First-principles data

the aqueous process yielding Si(OH)₂(CH₃)(OS(O)₂(OH)) + SiH₃(OH) from Si(OH)₂(CH₃)(OSiH₃) + H₂SO₄ (in pure water, 1 M undissociated molecules, continuum solvation only) was studied in DLPNO-CCSD(T)/CBS//B3LYP-D4 plus ωB97M-V/SMD solvation (remark: checked against only a few measurements), where its reaction Gibbs energy Δ_rG at 25 °C equals 10.5 kJ/mol. the gas-phase reaction between Ta(CH₃)₃Cl₂ and atomic H yielding Ta(CH₃)₃Cl and HCl by abstraction was studied in PBE0-D3(BJ)//ωB97X-D3(BJ) (remark: the same calculation in ωB97M-V missed its lab check on transition metals' reaction enthalpies; strong spin-orbit coupling is left out), where its 298 K reaction enthalpy equals -2.8 kJ/mol. an adsorbed CH₃O layer on the Si-terminated (210) surface of TiSi (lattice constants b < c < a) (periodic surface cell of 0.97 square nanometres) was studied in rev-vdW-DF2, where its WF at 4.1 per nm² equals 3.78 eV, its Δq_Bader per adsorbate (mean, negative for electron gain) at 4.1 nm⁻² equals -0.52 e, its WF at 6.2 per nm² equals 3.24 eV, its Δq_Bader per adsorbate (mean, negative for electron gain) at 6.2 nm⁻² equals -0.69 e, its WF at 8.2 per nm² equals 2.77 eV and its Δq_Bader per adsorbate (mean, negative for electron gain) at 8.2 nm⁻² equals -0.74 e. Within PBE0-D3(BJ), the gas-phase reaction Sb(NMe2)2 → Sb(NMe2) + NMe2 (remark: not checked against measurements; a ground state's spin is unsure) is found to have a BDE_298 of 195.6 kJ/mol and a ΔS_rxn at 298 K and 1 bar of 185 J/(mol K). Within r2SCAN+rVV10, the reaction Zr* + 4 F* + 3 Al(CH3)3(g) → Zr vacancy + ZrF(CH3)3(g) + 3 AlF(CH3)2(g) at a top Zr atom (originally bonded to 6 F) on β-ZrF4(-111) (1.80 nm² cell) (remark: this method missed its lab check on which materials etch) is found to have an energy of the overall reaction per atom removed of 3.67 eV. gaseous SiCl(OMe)3 (name: chlorotrimethoxysilane) was studied in PBE0-D3(BJ)//ωB97X-D3(BJ) (remark: not checked against measurements), where its IE_v equals 10.31 eV and its adiabatic ionization energy (AIE) equals 9.68 eV. the product complex of the gas-phase reaction Hf(N(CH3)2)3Cp + HOSiH2OSiH2OH → Hf(OSiH2OSiH2OH)(N(CH3)2)3 + CpH (singlet; second reactant: a molecular model of a pair of neighbouring silanols; surface modeled: silica) was studied in ωB97X-D3(BJ), where its S_rel (298 K, 1 bar, separated reactants as zero) equals -199.5 J/(mol K), its Hf–O distance for the extra bond between the two reactants equals 2.41 Å, its MBO of the extra Hf–O bond between the two reactants equals 0.27 and its net charge of the first reactant fragment from Hirshfeld population analysis equals 0.18 e. Within r2SCAN + dilute-defect thermodynamics, a native nickel interstitial in Al3 Ni1 in Pnma, #62 (remark: not checked against measurements) is found to have an effective E_f of the defect in stoichiometric material at low T of 1.20 eV. dissociative electron attachment to gas-phase RuH₂Cl yielding Cl⁻ and RuH₂ was studied in ωB97M-V//ωB97X-D3(BJ) (remark: not checked against measurements; a species has a lower, rearranged form), where its thermochemical reaction threshold ΔE(0 K) equals -0.19 eV. An Al atom (bonded to H and 2 C, and to N of the surface) of intact adsorbed AlHMe2 on β-Si₃N₄(0001) (6.0 NH₂/nm², 6.0 NH/nm²) (θ = 0.67 nm⁻²) was studied in r2SCAN ΔSCF on r2SCAN+rVV10 geometries (remark: its lab check passed, but had no case like this; its calibration, in a metal, may not carry over), where its Al 2p3/2 BE (vs. E_vac of the adsorbate-free surface, one-point calibration to experiment) equals 76.31 eV. the aqueous cleavage of the Si-O bond of SiF2-O in the ring SiF2O(SiH2O)3 (a cluster model of SiO2) by F⁻ (plus 3 explicit H2O, etchant conc. 1 M, proceeding associatively) was studied in ωB97M-V/SMD//B3LYP-D4 (remark: this method missed its lab check; the change with temperature is unreliable), where its Δ‡G at 80 °C (greatest increase from the reactants or any preceding local minimum) equals 54.2 kJ/mol and its log10 of the reaction rate per bond in 1/s from the Eyring equation at 80 °C with 1 M etchant equals 4.9. A C atom (bonded to 2 O and C) of intact adsorbed acetic acid on non-crystalline Al₂O₃ carrying 7.2 fluorine atoms per nm² of surface (θ = 0.90 nm⁻²) was studied in r2SCAN+rVV10 (remark: one small patch, and a learned potential made the glass; the surface is metastable, as it has a lower form), where its shortest C–O bond equals 1.24 Å, its largest bonded C–O distance equals 1.29 Å, its d(C–C) equals 1.49 Å and its height relative to the topmost heavy atom of the surface before adsorption equals 1.1 Å. An O atom (bonded to 3 In and 1 Zn; 2.95 Å from the defect) at an O vacancy (charge +2; the missing O was bonded to 1 In and 3 Zn; nearest metals Zn at 1.9 Å, Zn at 2.1 Å, In at 2.6 Å, Zn at 2.9 Å and Ga at 3.3 Å) in amorphous InGaZnO₄ cooled from the melt at 270 K/ps was studied in LAK on r2SCAN geometries (remark: such values missed their lab check; a learned potential made the glass; includes a lasting rearrangement of the glass), where its oxygen-17 quadrupolar coupling C_Q equals -1.76 MHz. The etch step F2(g) → 2 F (near the surface, with no covalent bond to it), with none of the surface's bonds parted, where F isn't free, but shares its unpaired electron with O, 2.0 Å away (the first reaction of F2 near the Si-O back bond of (*O)SiF3; once the site has reacted with 2 HF) on α-cristobalite SiO₂(101) with an F coverage of 4.9 nm⁻² (in-plane supercell area: 1.63 nm2) was studied in HSE06-D3(BJ)//r2SCAN+rVV10 (remark: r2SCAN+rVV10 missed its lab check on barriers; a spin crossing wasn't calculated; another bond may react more easily; its electronic state is in doubt), where its intrinsic barrier from the adsorbed state equals 1.24 eV, its transition-state energy relative to the separated reactants equals 1.21 eV, its E_b,rev equals 0.15 eV and its highest overall barrier between any state and a later state on the energy profile equals 1.24 eV. Within r2SCAN+rVV10, the reaction O-H* + Sn(NMe2)4 → O-Sn(NMe2)3* + HNMe2 (first ligand exchange) on hydroxylated monoclinic HfO2(001), with 7.6 bridging OH per nm² (1.06 nm² cell) is found to have a ΔE_ZPE of adsorption, prior to reaction of 0.00 eV and a zero-point correction to ΔE_rxn, from the separated reactants to the separated products of -0.01 eV. a free-standing (001) slab of polar orthorhombic (Pca21) ZrO₂ with 8 cation layers (c as the polar axis, uptake of 2 H₂O per surface plus transfer of 1 H⁺ from the positive to the negative surface, cell area 27 Å²) was studied in one-shot HSE06 on r2SCAN+rVV10 orbitals and geometries (remark: this method missed its lab check; sensitive to the arrangement of H; the k-mesh can miss a band edge), where its bulk-referenced ionization potential of the positively polarized surface equals 6.85 eV and its ionization energy (IE) from the bulk VBM at the face with negative polarization charge equals 6.19 eV. An O atom (neighbours Ga at 1.85 Å (which has 4 O), Ga at 1.92 Å (4 O), Ga at 1.96 Å (5 O); 2.21 Å from the defect) at an O vacancy (charge +2; the missing O was bonded to 3 Ga; nearest metals Ga at 2.0 Å, Ga at 2.2 Å, Ga at 2.4 Å, Zn at 3.1 Å and Ga at 3.1 Å) in Ga-Zn-O in the amorphous phase (Ga:Zn at. ratio 2:1) was studied in DFT-r2SCAN (remark: not checked against measurements; a learned potential made the glass; without the cell's charged background, about 0.2 eV higher per unit of positive charge; with the core hole its sign may differ), where its O 1s XPS binding energy shift (initial-state approximation) referenced to the mean of all O sites in the defect-free film equals 1.08 eV and its initial-state oxygen 1s core-electron binding energy minus that of the same atom without the defect equals 1.20 eV. the gas-phase dissociative ionization e⁻ + BCl2(AsH3) → BCl(AsH3)⁺ + Cl + 2 e⁻ was studied in CCSD(T)//ωB97X-D3(BJ) (remark: not checked against measurements), where its thermochemical reaction threshold ΔE(0 K) equals 11.07 eV. Within CCSD(T)//ωB97X-D3(BJ), the gas-phase EI fragmentation pathway InHBr₂ + e⁻ → InBr₂ + H⁺ + 2e⁻ (remark: not checked against measurements) is found to have a thermochemical reaction threshold ΔE(0 K) of 16.40 eV. An In atom (bonded to 5 O at 2.08 to 2.13 Å) in amorphous In-Ga-Zn-O (In:Ga:Zn = 5:1:3) (non-defective cell, melt-quench realization 4) was studied in r2SCAN with semicore states (remark: such values missed their lab check, which had only other elements; a learned potential made the glass), where its QCC C_Q for In-115 equals 185 MHz. Within rev-vdW-DF2, Ta(N(CH3)2)(NH) adsorbed on N-terminated ε-TaN(10-11) is found to have a net Bader charge of the adsorbate of -0.45 e, a work function change upon adsorption at one adsorbate per 1.12 nm² of -0.87 eV and a maximum harmonic vibrational wavenumber of the adsorbate of 3360 cm⁻¹. Within r2SCAN+rVV10, SiH4 adsorbed on fluorinated anatase TiO2(101), with 5.2 terminal F and 5.2 bridging F per nm² (coverage 0.86 per nm², intact) is found to have a net Bader charge of the adsorbate of 0.03 e and a change in vacuum level on adsorption of -0.04 eV. Within optB88-vdW//rev-vdW-DF2, C₂H₅* → CH₃* + CH₂* on Co(0001) (remark: not checked against measurements) is found to have a reaction energy E_rxn, non-interacting separate adsorbates of 0.09 eV. Within r2SCAN + defect scattering theory, Sn on Ru's site in RuAl in Pm-3m (remark: not checked against measurements) is found to have a specific residual resistivity (dilute limit) of 7.12 μΩ cm per at.%.